Calculated properties

Q: What does r²SCAN on r²SCAN+rVV10 geometries give for a C atom (bonded to 3 H and N; one of 8 alike) of intact adsorbed Hf(NMe2)4 on bare hexagonal La2O3(0001) (coverage 0.83 per nm²) (remark: a little less sure, as it converged slowly)?
A: The QTAIM charge of C in the presence of the core hole, including the hole's charge is -0.78 e and the extra electrons in the adsorbate's Bader volumes with the core hole relative to the ground state (overestimate of charge transfer) is 0.13.

Q: What does r²SCAN on r²SCAN+rVV10 geometries give for a C atom (bonded to 3 H and C; one of 6 alike) of intact adsorbed SiH2(NHtBu)2 on clean Ru(0001) (coverage 0.63 per nm²) (remark: at best metastable, as a reacted form is lower)?
A: The Bader effective charge of carbon in the ground state is 0.05 e, the QTAIM charge of C in the presence of the core hole, including the hole's charge is -1.08 e, the extra electrons in the adsorbate's Bader volumes with the core hole relative to the ground state (overestimate of charge transfer) is 0.32 and the CLS_max − CLS_min for C 1s over like atoms (initial state) is 0.67 eV.

Task: estimate the DFT-r2SCAN result for an O–Be defect pair (O(i)–Be(Si)) in 4H-silicon carbide in #186 (4H polytype, charge -2, on the Si site with 4 C at 1.89 to 1.90 Å, atom: C with 1 O at 1.43 Å and 3 Si at 1.82 to 1.86 Å, 1.4 Å from the defect).
Answer: ground-state partial charge on carbon from Bader analysis -1.56 e and change in C Bader charge relative to the perfect crystal 1.17 e

Q: What does r²SCAN on r²SCAN+rVV10 geometries give for a C atom (in CO; bonded to O, and to Si of the surface) of reacted Mo(CO)6 (split into C5MoO5 (on Ge and Si) and CO (on Si)) on pristine Si0.5Ge0.5(100) with buckled dimers in a p(2×2) arrangement (coverage 0.82 per nm²) (remark: one random arrangement of the alloy; other products may be lower; less sure, as electrons probably drifted into a level that the hole pulls down)?
A: The QTAIM charge of C in the presence of the core hole, including the hole's charge is 0.02 e and the extra electrons in the adsorbate's Bader volumes with the core hole relative to the ground state (overestimate of charge transfer) is 0.80.

Q: What does r²SCAN on r²SCAN+rVV10 geometries give for a C atom (in CO; bonded to O, and to 3 Cu of the surface; one of 2 alike) of the adsorbed product of the step Co(C5H5)(CO)* → Co(C5H5)* + CO* (earlier: CoCp(CO)2 dissociates at its bond to CO) on bare Cu(111) (coverage 1.14 per nm²) (remark: may be in another magnetic state; the product may have lower forms)?
A: The Bader effective charge of carbon in the ground state is 0.70 e, the QTAIM charge of C in the presence of the core hole, including the hole's charge is 0.00 e and the extra electrons in the adsorbate's Bader volumes with the core hole relative to the ground state (overestimate of charge transfer) is 1.19.

Task: estimate the r²SCAN on r²SCAN+rVV10 geometries result for a C atom (bonded to 2 H, O and C; C-O 1.45 Å, C-C 1.51 Å; one of 2 alike) of intact adsorbed Si(OEt)4 on bare β-Si3N4(0001) (coverage 0.67 per nm²) (remark: the surface is metastable, as it has a lower form; partly dissociated, with a bond stretched by over 18%).
Answer: Bader effective charge of carbon in the ground state 0.43 e, QTAIM charge of C in the presence of the core hole, including the hole's charge -0.59 e, extra electrons in the adsorbate's Bader volumes with the core hole relative to the ground state (overestimate of charge transfer) 0.15 and CLS_max − CLS_min for C 1s over like atoms (initial state) 0.13 eV

Q: What does r²SCAN on r²SCAN+rVV10 geometries give for a C atom (in C5H7O2, which has no bond to the surface; bonded to H and 2 C) of reacted acetylacetone (enol) (split into C5H7O2 (with no bond to the surface) and H (on O)) on hydroxyl-terminated MgO(111) with 13.1 bridging OH groups per square nanometer (coverage 1.09 per nm²) (remark: other products may be lower)?
A: The Bader effective charge of carbon in the ground state is 0.03 e, the QTAIM charge of C in the presence of the core hole, including the hole's charge is -1.23 e and the extra electrons in the adsorbate's Bader volumes with the core hole relative to the ground state (overestimate of charge transfer) is 0.09.

Task: estimate the r²SCAN on r²SCAN+rVV10 geometries result for a C atom (in a molecule with no bond to the surface; bonded to 3 H and C; 2.2 Å above the adsorbate-free surface's top heavy atom) of intact adsorbed Hf(MeCp)2Me(OMe) on α-cristobalite SiO2(101) with 2.4 OSiMe3 and 2.4 OH per nm² (coverage 0.61 per nm²) (remark: one of several forms of this termination).
Answer: Bader effective charge of carbon in the ground state 0.04 e, QTAIM charge of C in the presence of the core hole, including the hole's charge -1.13 e and extra electrons in the adsorbate's Bader volumes with the core hole relative to the ground state (overestimate of charge transfer) 0.04

Q: What does r²SCAN on r²SCAN+rVV10 geometries give for a C atom (bonded to H and 2 C, and to Ir of the surface; one of 3 alike) of intact adsorbed HfCp(NMe2)3 on bare Ir(111) (coverage 0.98 per nm²) (remark: partly dissociated, with a bond stretched by over 18%)?
A: The Bader effective charge of carbon in the ground state is -0.07 e, the QTAIM charge of C in the presence of the core hole, including the hole's charge is -1.02 e and the extra electrons in the adsorbate's Bader volumes with the core hole relative to the ground state (overestimate of charge transfer) is 0.95.

Task: estimate the r²SCAN on r²SCAN+rVV10 geometries result for a C atom (in C2H5; bonded to 3 H and C) of the adsorbed product of the step ZnEt2 → ZnEt* + Et* on clean Pd(111) (coverage 0.95 per nm²) (remark: the product may have lower forms).
Answer: Bader effective charge of carbon in the ground state -0.02 e, QTAIM charge of C in the presence of the core hole, including the hole's charge -1.13 e and extra electrons in the adsorbate's Bader volumes with the core hole relative to the ground state (overestimate of charge transfer) 0.54

Task: estimate the r²SCAN on r²SCAN+rVV10 geometries result for a C atom (in C2H6Ga; bonded to 3 H and Ga; one of 2 alike) of the adsorbed product of the step O-H* + GaMe3 → O-GaMe2* + CH4 on hydroxylated m-ZrO2(-111) at a bridging OH coverage of 4.5 nm⁻² (coverage 0.75 per nm²) (remark: the product may have lower forms).
Answer: Bader effective charge of carbon in the ground state -0.49 e, QTAIM charge of C in the presence of the core hole, including the hole's charge -1.24 e, extra electrons in the adsorbate's Bader volumes with the core hole relative to the ground state (overestimate of charge transfer) 0.17 and CLS_max − CLS_min for C 1s over like atoms (initial state) 0.06 eV

Task: estimate the r²SCAN on r²SCAN+rVV10 geometries result for a C atom (in C2H6N; bonded to 3 H and N; one of 2 alike) of the adsorbed product of the step Sn(NMe2)4 → Sn(NMe2)3* + NMe2* on clean wz-ZnO(10-10) surface (coverage 0.75 per nm²) (remark: the product may have lower forms).
Answer: Bader effective charge of carbon in the ground state 0.30 e, QTAIM charge of C in the presence of the core hole, including the hole's charge -0.77 e and extra electrons in the adsorbate's Bader volumes with the core hole relative to the ground state (overestimate of charge transfer) 0.21

Q: What does r²SCAN on r²SCAN+rVV10 geometries give for a C atom (in C2H3O; bonded to O and C, and to 3 Ta of the surface) of reacted acetic acid (split into C2H3O (on Ta), O (on Ta) and H (on Ta)) on bare θ-TaN(0001), ending in Ta (coverage 1.12 per nm²) (remark: the surface is metastable, as it has a lower form; other products may be lower)?
A: The Bader effective charge of carbon in the ground state is -0.31 e, the QTAIM charge of C in the presence of the core hole, including the hole's charge is -0.80 e and the extra electrons in the adsorbate's Bader volumes with the core hole relative to the ground state (overestimate of charge transfer) is 0.85.

Task: estimate the r²SCAN on r²SCAN+rVV10 geometries result for a C atom (in C3H9Si; bonded to 3 H and Si; C-Si 1.87 Å; one of 2 alike) of reacted SiMe3Cl (split into C3H9Si (on O) and Cl (on Y)) on hydroxylated (111)-oriented slab of bixbyite Y2O3 with 3.1 bridged OH groups per nm² (coverage 0.52 per nm²) (remark: other products may be lower).
Answer: Bader effective charge of carbon in the ground state -0.77 e, QTAIM charge of C in the presence of the core hole, including the hole's charge -1.41 e and extra electrons in the adsorbate's Bader volumes with the core hole relative to the ground state (overestimate of charge transfer) 0.10

Task: estimate the r²SCAN on r²SCAN+rVV10 geometries result for a C atom (in CF; bonded to F, and to O and Al of the surface) of reacted CF2 (split into CF (on Al and O) and F (on Al)) on clean a-Al2O3 slab (coverage 0.90 per nm²) (remark: one small patch, and a learned potential made the glass; other products may be lower).
Answer: Bader effective charge of carbon in the ground state 1.14 e

Task: estimate the r²SCAN on r²SCAN+rVV10 geometries result for a C atom (in C9H17N2Zr; bonded to 3 H and N; C-N 1.46 Å; one of 3 alike) of the adsorbed product of the step O-H* + ZrCp(NMe2)3 → O-Zr(C5H5)(NMe2)2* + HNMe2 on amorphous HfO2 with a surface OH density of 6.7 nm⁻² (coverage 0.84 per nm²) (remark: one small patch, and a learned potential made the glass; the product may have lower forms).
Answer: Bader effective charge of carbon in the ground state 0.34 e, QTAIM charge of C in the presence of the core hole, including the hole's charge -0.78 e, extra electrons in the adsorbate's Bader volumes with the core hole relative to the ground state (overestimate of charge transfer) 0.11 and CLS_max − CLS_min for C 1s over like atoms (initial state) 0.08 eV

Task: estimate the r²SCAN on r²SCAN+rVV10 geometries result for a C atom (in C12H29N3Ta; bonded to N and 3 C) of the adsorbed product of the step O-H* + Ta(NtBu)(NEt2)3 → O-Ta(NtBu)(NEt2)2* + HNEt2 on amorphous InGaZnO4 with a surface OH density of 6.9 nm⁻² (coverage 0.86 per nm²) (remark: one small patch, and a learned potential made the glass; the surface is metastable, as it has a lower form; the product may have lower forms).
Answer: Bader effective charge of carbon in the ground state 0.48 e, QTAIM charge of C in the presence of the core hole, including the hole's charge -0.66 e and extra electrons in the adsorbate's Bader volumes with the core hole relative to the ground state (overestimate of charge transfer) 0.16

Q: What does r²SCAN on r²SCAN+rVV10 geometries give for a C atom (in C5H7O2, which has no bond to the surface; bonded to H and 2 C) of reacted acetylacetone (enol) (split into C5H7O2 (with no bond to the surface) and H (on N)) on NH2/H-terminated AlN(10-10) (one NH2 on each top-layer Al, one H on each top-layer N) (coverage 1.08 per nm²) (remark: other products may be lower)?
A: The Bader effective charge of carbon in the ground state is 0.04 e, the QTAIM charge of C in the presence of the core hole, including the hole's charge is -1.24 e and the extra electrons in the adsorbate's Bader volumes with the core hole relative to the ground state (overestimate of charge transfer) is 0.10.

Task: estimate the r²SCAN on r²SCAN+rVV10 geometries result for a C atom (in C5H2F6O2; bonded to 2 C and O) of reacted hexafluoroacetylacetone (enol) (inserted into a surface Si-Si bond) on NH2- and H-passivated Si(100)-2×1 (one of each per dimer, NH2 lining one side of the row and H the other) (coverage 0.85 per nm²) (remark: other products may be lower).
Answer: Bader effective charge of carbon in the ground state 0.52 e

Q: What does r²SCAN on r²SCAN+rVV10 geometries give for a C atom (bonded to 2 H, C and S) of intact adsorbed EtSH on β-Ga2O3 (010) surface without adsorbates (coverage 0.73 per nm²) (remark: the surface is metastable, as it has a lower form; at best metastable, as a reacted form is lower)?
A: The Bader effective charge of carbon in the ground state is -0.09 e, the QTAIM charge of C in the presence of the core hole, including the hole's charge is -1.08 e and the extra electrons in the adsorbate's Bader volumes with the core hole relative to the ground state (overestimate of charge transfer) is 0.23.

Task: estimate the r²SCAN on r²SCAN+rVV10 geometries result for a C atom (bonded to H, 2 C and Pt) of intact adsorbed Pt(MeCp)Me3 on GaN(10-10) (clean surface) (coverage 1.01 per nm²) (remark: partly dissociated, with a bond stretched by over 18%; at best metastable, as a reacted form is lower).
Answer: Bader effective charge of carbon in the ground state -0.08 e, QTAIM charge of C in the presence of the core hole, including the hole's charge -1.22 e and extra electrons in the adsorbate's Bader volumes with the core hole relative to the ground state (overestimate of charge transfer) 0.23

Q: What does DFT-r2SCAN give for C trapped at a vacancy of Si in Mo3Si in Pm-3n (C next to 6 Mo)?
A: The net Bader charge of carbon is -1.23 e and the volume of the C atom's Bader basin is 11.6 Å³.

Q: What does r²SCAN on r²SCAN+rVV10 geometries give for a C atom (bonded to H and 2 C, and to 3 Co of the surface) of intact adsorbed CoCp2 on bare Co(0001) (coverage 1.19 per nm²) (remark: partly dissociated, with a bond stretched by over 18%; at best metastable, as a reacted form is lower)?
A: The Bader effective charge of carbon in the ground state is -0.26 e, the QTAIM charge of C in the presence of the core hole, including the hole's charge is -1.23 e and the extra electrons in the adsorbate's Bader volumes with the core hole relative to the ground state (overestimate of charge transfer) is 0.79.

Q: What does r²SCAN on r²SCAN+rVV10 geometries give for a C atom (bonded to N and 3 C; one of 2 alike) of intact adsorbed SiH2(NHtBu)2 on bare C54-TiSi2(001) (coverage 0.64 per nm²) (remark: the thin slab distorts; the surface is metastable, as it has a lower form; at best metastable, as a reacted form is lower)?
A: The Bader effective charge of carbon in the ground state is 0.46 e and the CLS_max − CLS_min for C 1s over like atoms (initial state) is 0.33 eV.

Q: What does r²SCAN on r²SCAN+rVV10 geometries give for a C atom (in C5H5Mg; bonded to H, 2 C and Mg; one of 5 alike) of the adsorbed product of the step O-H* + MgCp2 → O-Mg(C5H5)* + CpH on hydroxylated anatase TiO2(001) at a terminal OH coverage of 4.7 nm⁻² (coverage 0.78 per nm²) (remark: the real surface's full reconstruction is left out; the product may have lower forms)?
A: The Bader effective charge of carbon in the ground state is -0.17 e, the QTAIM charge of C in the presence of the core hole, including the hole's charge is -1.30 e, the extra electrons in the adsorbate's Bader volumes with the core hole relative to the ground state (overestimate of charge transfer) is 0.09 and the CLS_max − CLS_min for C 1s over like atoms (initial state) is 0.09 eV.

Q: What does r²SCAN on r²SCAN+rVV10 geometries give for a C atom (bonded to H and 2 C, and to Ge of the surface) of intact adsorbed RuCp2 on bare Ge(100) slab with p(2×2) dimer buckling (coverage 0.78 per nm²) (remark: partly dissociated, with a bond stretched by over 18%)?
A: The Bader effective charge of carbon in the ground state is -0.25 e, the QTAIM charge of C in the presence of the core hole, including the hole's charge is -1.12 e and the extra electrons in the adsorbate's Bader volumes with the core hole relative to the ground state (overestimate of charge transfer) is 0.50.

Task: estimate the r²SCAN on r²SCAN+rVV10 geometries result for a C atom (in C4H14N2OZr; bonded to 3 H and N; one of 4 alike) of the adsorbed product of the step O-Zr(NMe2)3* + H2O → O-Zr(NMe2)2(OH)* + HNMe2 (earlier: Zr(NMe2)4 binds at O-H and loses NMe2 as HNMe2) on amorphous Ta2O5 with a surface OH density of 4.7 nm⁻² (coverage 0.79 per nm²) (remark: one small patch, and a learned potential made the glass; the surface is metastable, as it has a lower form; one NMe2 had taken a further hydrogen beforehand, which the equation doesn't show; the product may have lower forms).
Answer: Bader effective charge of carbon in the ground state 0.31 e, QTAIM charge of C in the presence of the core hole, including the hole's charge -0.80 e, extra electrons in the adsorbate's Bader volumes with the core hole relative to the ground state (overestimate of charge transfer) 0.09 and CLS_max − CLS_min for C 1s over like atoms (initial state) 0.26 eV

Task: estimate the r²SCAN on r²SCAN+rVV10 geometries result for a C atom (bonded to 3 H and C; one of 4 alike) of intact adsorbed Zr(NEtMe)4 on bare NiSi(010), in the setting Pnma, whose b is the shortest axis (coverage 0.44 per nm²) (remark: the thin slab distorts; the surface is metastable, as it has a lower form; partly dissociated, with a bond stretched by over 18%).
Answer: Bader effective charge of carbon in the ground state -0.02 e, QTAIM charge of C in the presence of the core hole, including the hole's charge -1.15 e, extra electrons in the adsorbate's Bader volumes with the core hole relative to the ground state (overestimate of charge transfer) 0.39 and CLS_max − CLS_min for C 1s over like atoms (initial state) 0.23 eV

Q: What does r²SCAN on r²SCAN+rVV10 geometries give for a C atom (bonded to H, N and C; one of 2 alike) of intact adsorbed pyridine on bare zinc-blende ZnS(110) (coverage 0.82 per nm²)?
A: The Bader effective charge of carbon in the ground state is 0.47 e.

Q: What does r²SCAN on r²SCAN+rVV10 geometries give for a C atom (in C6H14N; bonded to H, N and 2 C; C-N 1.50 Å, C-C 1.53 Å) of the adsorbed product of the step SiH3(NiPr2) → SiH3* + NiPr2* on half-monolayer (2×1) phase of O in triply coordinated sites on Mo(110) (coverage 0.89 per nm²) (remark: the product may have lower forms)?
A: The Bader effective charge of carbon in the ground state is 0.33 e, the QTAIM charge of C in the presence of the core hole, including the hole's charge is -0.72 e and the extra electrons in the adsorbate's Bader volumes with the core hole relative to the ground state (overestimate of charge transfer) is 0.48.

Task: estimate the r²SCAN on r²SCAN+rVV10 geometries result for a C atom (bonded to H and 2 C) of intact adsorbed hexafluoroacetylacetone (enol) on InP(110) (clean surface) (coverage 0.68 per nm²).
Answer: Bader effective charge of carbon in the ground state 0.13 e, QTAIM charge of C in the presence of the core hole, including the hole's charge -1.20 e and extra electrons in the adsorbate's Bader volumes with the core hole relative to the ground state (overestimate of charge transfer) 0.34

Q: What does r²SCAN on r²SCAN+rVV10 geometries give for a C atom (in CH3Al; bonded to 3 H and Al, and to Ti of the surface) of the adsorbed product of the step AlMe2* → AlMe* + Me* (earlier: AlMe3 monomer dissociates at its bond to Me) on TiN(100) (clean surface) (coverage 0.86 per nm²) (remark: the program warned about the relaxation's electronic state; the product may have lower forms)?
A: The Bader effective charge of carbon in the ground state is -0.80 e, the QTAIM charge of C in the presence of the core hole, including the hole's charge is -1.36 e and the extra electrons in the adsorbate's Bader volumes with the core hole relative to the ground state (overestimate of charge transfer) is 0.66.